C1 Lu2 Si1 Y1 [Cmcm, no. 63] / r²SCAN / theoretical energy gap: 0.00 eV